Simulation summary

* Mo₂C (Pbcn), cobalt diffusing interstitially, b > c > a: RPBE on r²SCAN geometries (remark: not checked against measurements; a lower path may be missing) Em in the (010) plane 1.03 eV, migration barrier in all three dimensions 1.22 eV, solution energy at the highest saddle point, relative to bulk Co 4.41 eV
* Pd₂Si (P6̄2m), Si_Pd-V_Pd pair: RPBE (remark: the same calculation in r2SCAN missed its lab check on diffusion in compounds; its lowest form is 2 × Pd vacancy plus Si interstitial; a lower path may exist; the crystal distorts easily, so it may depend on the cell) migration barrier in the basal plane 0.93 eV, in-plane (basal) migration barrier Em (reference: lowest metastable intermediate on the path) 0.81 eV, transition-state energy for basal-plane migration, referenced to the unreconstructed defect 0.55 eV
* adatom of aluminum on the D022 Al₃V(001) surface whose top layer is aluminum, most stable bulk-truncated termination: PBEsol (remark: the same calculation in r2SCAN missed its lab check on pure metals' adatoms; this ideal face wouldn't be stable in equilibrium) diffusion barrier Em 0.79 eV
* Al₈Mo₃ (C2/m), aluminum interstitial, unit cell angle β = 101°: r2SCAN (remark: this method missed its lab check on diffusion in compounds) migration barrier along the a axis 1.25 eV, diffusion activation energy Q along the a axis, defect formation plus migration, stoichiometric composition at 300 °C 5.32 eV, migration barrier along b 0.12 eV, Qb (formation plus migration), stoichiometric composition at 300 °C 4.19 eV
* WSi₂ (I4/mmm), molybdenum diffusion via vacancies, substitutional on the W site, paired with V_W: optB86b-vdW on r²SCAN geometries (remark: not checked against measurements; a structure wasn't relaxed in its final electronic state; an upper bound; activation energies built on it missed their lab check) Em in the (001) plane 6.66 eV, upper-bound activation energy for migration in three dimensions 9.40 eV, highest saddle-point energy for solute jumps, relative to the most stable solute–vacancy pair 6.57 eV
* WN (Pm3̄m), silicon diffusing interstitially: optB86b-vdW on r²SCAN geometries (remark: not checked against measurements; a structure wasn't relaxed in its final electronic state) migration barrier in all three dimensions 6.66 eV, solution energy at the highest saddle point, relative to bulk Si 6.16 eV
* Cu (Fm-3m), Pt migration by the vacancy mechanism, path: the lowest for long-range travel, on Cu's site, paired with a vacancy of Cu: RPBE migration barrier Em 1.07 eV
* Al₃Ni (Pnma), aluminum interstitial: r2SCAN (remark: this method missed its lab check on diffusion in compounds; its lowest form is Al on Ni's site plus Ni interstitial) migration barrier along the a axis 0.77 eV, diffusion activation energy Q along the a axis, defect formation plus migration, stoichiometric composition at 300 °C 2.80 eV, a-direction migration barrier Em (reference: lowest metastable intermediate on the path) 0.41 eV, migration barrier along b 0.49 eV, Qb (formation plus migration), stoichiometric composition at 300 °C 2.51 eV, migration barrier along the b axis relative to the lowest metastable state on the path 0.12 eV